DFT-PBEsol predicts that MoS2 in P42/mnm has a density of states within about 0.2 eV of the Fermi energy of 0.559 states/eV per atom. DFT-PBEsol gives VCrP in P-62m, no. 189 a density of states within about 0.2 eV of the Fermi energy of 0.925 states/eV per atom. DFT-PBEsol gives Fe7Pd in I4/mmm a density of states within about 0.2 eV of the Fermi energy of 0.894 states/eV per atom, a near-EF spin polarization of -20.06 %, a VRH shear modulus G of 80.64 GPa, a Young's modulus E in the Hill approximation of 210.0 GPa, a C11 of 291.9 GPa and a C12 of 84.39 GPa. r²SCAN+D4 predicts that carbon ditelluride in Cmce, no. 64 (at a pressure of 4 GPa) has a density of states within about 0.2 eV of the Fermi energy of 0.127 states/eV per atom. DFT-PBEsol predicts that BaRu2BiP in I4mm, no. 107 has a density of states within about 0.2 eV of the Fermi energy of 0.480 states/eV per atom, a VRH shear modulus G of 33.91 GPa, a Young's modulus E in the Hill approximation of 87.79 GPa, a C11 of 141.5 GPa, a C12 of 74.71 GPa and a C13 of 57.68 GPa. SOGGA gives V3Ta2Al in P4/mmm, no. 123 a density of states within about 0.2 eV of the Fermi energy of 1.003 states/eV per atom. DFT (LDA) predicts that VNi3AlGa in Pmm2, no. 25 (lattice fixed to that of TaNi3AlGa) has a density of states within about 0.2 eV of the Fermi energy of 1.039 states/eV per atom and a highest spin moment of any atom of 0.000 μ_B. optB86b-vdW predicts that Co2Te in Cmcm, no. 63 has a density of states within about 0.2 eV of the Fermi energy of 0.775 states/eV per atom, a near-EF spin polarization of 18.05 % and a highest spin moment of any atom of 1.308 μ_B. optB88-vdW gives ScZrP2 in R-3m (+2.4% uniaxial strain along [0001]) a density of states within about 0.2 eV of the Fermi energy of 0.406 states/eV per atom and an average vF of 5.891 10⁵ m/s. DFT (LDA) gives Ca2Al3Ga5 in C222, no. 21 a density of states within about 0.2 eV of the Fermi energy of 0.257 states/eV per atom. DFT-HSE06 predicts that FeRu3 in Pmm2, no. 25 has a density of states within about 0.2 eV of the Fermi energy of 0.579 states/eV per atom and an average vF of 7.134 10⁵ m/s. DFT-r2SCAN predicts that Co2Cu3Fe3 in Pm has a density of states within about 0.2 eV of the Fermi energy of 0.614 states/eV per atom, a near-EF spin polarization of -55.53 % and a highest spin moment of any atom of 3.021 μ_B. MS2 gives HfTe in P63/mmc, no. 194 a density of states within about 0.2 eV of the Fermi energy of 0.331 states/eV per atom. DFT-HSE06 gives Ni2CuIn in P4/mmm, no. 123 a density of states within about 0.2 eV of the Fermi energy of 0.224 states/eV per atom. DFT (LDA) predicts that Ti4MnMoNi2 in P4/mmm, no. 123 has a density of states within about 0.2 eV of the Fermi energy of 0.793 states/eV per atom. M06-SX predicts that Cd2ScPd3 in P4/mmm, no. 123 (lattice fixed to that of Mg2ScPd3) has a density of states within about 0.2 eV of the Fermi energy of 0.295 states/eV per atom.